Calculated properties

We ran r²SCAN on CuAlTe2 (space group Pmc21) and found that its magnetic moment per atom is 0.00 μB/atom.
We ran HSE06+D3 on monoclinic Hg2SeS3O14 (space group Pc, monoclinic) and found that its computed minimum direct energy gap is 4.03 eV, its ρ is 4.78 g/cm^3 and its ΔE vs. competing phases is 54 meV/atom.
We ran r²SCAN+rVV10 on rhombohedral Li2Nb8Rh7Pt2 (space group R-3m, rhombohedral) and found that its enthalpy of formation is -0.32 eV per atom.
When rhombohedral NaZr3P4 (space group R-3m, rhombohedral) is calculated with r²SCAN, the enthalpy of formation is -1.25 eV per atom.
We ran VASP (PBE, initial state) on H2N–Si–Si–CN dimers at −1% strain and found that its left-atom Si 2p BE shift is 0.30 eV and its Si 2p CLS (right atom) is 0.38 eV.
We ran r²SCAN on AuCu3-type USn3 and found that its magnetic moment per atom is 0.00 μB/atom.
We ran r²SCAN on tetragonal Tm5Pd2Tl (space group P4/mmm, tetragonal) and found that its ρ is 10.80 g/cm^3, its ΔE vs. competing phases is 75 meV/atom and its N(EF) is 0.54 per eV per atom.
We ran r²SCAN+rVV10 on tetragonal Zr4P5Se3 (space group P4mm, tetragonal) and found that its modulus of elasticity in shear is 64 GPa and its tensile modulus is 162 GPa.
We ran r²SCAN+rVV10 on the (10-1) monoclinic SrMo2N3 surface (space group C2/m, monoclinic) and found that its surface energy σ is 1.37 J/m².
When the (111) cubic TiNiSb surface (space group F-43m, cubic) (ISPIN = 1) is calculated with r²SCAN+rVV10, the surface energy σ is 1.47 J/m².
We ran r²SCAN on tetragonal HfGeAs (space group P4/nmm, tetragonal) and found that its enthalpy of formation is -0.71 eV per atom.
We ran drift-diffusion with HSE06 capture coefficients and radiative matrix elements on the Ba center in 10-nm-thick Ga20In16N36 and found that its base-10 logarithm of the internal quantum efficiency at 10 A·cm⁻² is -1.66 %.
We ran r²SCAN+rVV10 on the (120) tetragonal ThAl4C4 surface (space group I4/m, tetragonal) (remark: may be polar) and found that its surface energy σ is 2.13 J/m².
We ran our DFT code (r²SCAN) on Mg-doped CuGaO2 (10^20.65 cm⁻³) grown at 1100 °C with an anion share of 0.8 and a Cu share of 1 (remark: in holes, at the solubility limit) and found that its base-10 logarithm of the doping limit per cm³ is 21.50.
When interstitial helium in hexagonal Ti3Mo2Si3 (space group P6_3/mcm, hexagonal) is calculated with r²SCAN, the He–host binding energy for a single guest atom is -2.25 eV, the change in cell volume induced by one extra helium atom is 3.8 Å³ and the change in total magnetic moment of the cell on adding one He atom is 0.00 Bohr magnetons.
When the (001) tetragonal Rb2Yb5Si12 surface (space group P-4m2, tetragonal) is calculated with r²SCAN+rVV10, the surface energy σ is 0.10 J/m².
When monoclinic KBaScGe2O7 (space group Cc, monoclinic) is calculated with an optimally tuned hybrid (PBE-based), the tuned short-range Fock exchange fraction α is 28.7 % and the Wannier spread Ω of the orbital used for tuning is 0.99 Å².
We ran our DFT code (PBEsol) on ZrO2: monoclinic ZrO2 with 1 N, 1 Ti and 1 H added, and 1 Zr removed, in charge state −2, structure 97c8fd and found that its energy relative to the initial configuration is -1.79 eV.
We ran HSE06 on orthorhombic ErSeI (space group Pmmn, orthorhombic) (remark: 4f levels left out) and found that its computed bandgap is 2.94 eV.
We ran r²SCAN on TbPdSb2 (space group P4/nmm) and found that its ρ is 8.97 g/cm^3, its ΔE vs. competing phases is 68 meV/atom and its N(EF) is 0.55 per eV per atom.
We ran r²SCAN+rVV10 on cubic Ba2La6Te7 (space group Fm-3m, cubic) and found that its ρ is 5.89 g/cm^3, its ΔE vs. competing phases is 122 meV/atom, its energy of cohesion is 4.83 eV per atom and its N(EF) is 0.30 per eV per atom.
When monoclinic Ba2CuNiN2 (space group P2_1/m, monoclinic) is calculated with r²SCAN, the mean atomic volume is 20.6 Å3/atom.
We ran vdW-DF-cx on the (0001) ilmenite-type TiSnO3 surface and found that its surface energy σ is 0.12 J/m².
When 1T-platinum diselenide is calculated with r²SCAN+rVV10, the barrier height for layer gliding is 4.14 meV/Å² and the interlayer sliding barrier (at the harder gap if there are two) is 4.14 meV/Å².
We ran the study of doping limits (r²SCAN, against HSE06's band edges) on AgTaO3 (space group R-3c) and found that its p-type doping limit above the VBM is 0.95 eV and its n-type doping limit below the conduction band minimum is 1.78 eV.
We ran HSE (25% exact exchange in Si, 33% in Ge) defect energies with mass action on gallium-doped silicon grown at 1200 °C with a dopant concentration of 10^19.6 cm⁻³ and found that its decimal logarithm of the hole number density per cubic centimetre is 19.60 and its supersaturation in energy terms is -0.250 eV.
Experimentally, MgTe (P63mc) has a density of 3.85 g/cm³ (wurtzite). Experimentally, MgTe (phase not stated) has a cohesive energy of 571 kJ/mol (heats of formation). When wurtzite magnesium telluride is calculated with r²SCAN, the ρ is 3.73 g/cm^3, the ΔE vs. competing phases is -526 meV/atom and the energy of cohesion is 3.05 eV per atom.
When rhombohedral HfSnO3 (space group R-3, rhombohedral) is calculated with vdW-DF-cx, the enthalpy of formation is -2.60 eV per atom.
We ran r²SCAN+rVV10 on triclinic V2Mo2O11 (space group P-1, triclinic) and found that its ρ is 4.10 g/cm^3, its ΔE vs. competing phases is 24 meV/atom and its energy of cohesion is 5.81 eV per atom.
We ran r²SCAN on monoclinic GaSbF8 (space group C2/m, monoclinic) and found that its mean atomic volume is 13.2 Å3/atom.
We ran our DFT code (PBEsol) on Si: silicon with 1 B added and 3 Si removed, structure faab14 and found that its energy relative to the initial configuration is -2.15 eV.
When hexagonal CsHf3ZrN5 (space group P6_3mc, hexagonal) is calculated with r²SCAN+rVV10, the mean atomic volume is 13.7 Å3/atom.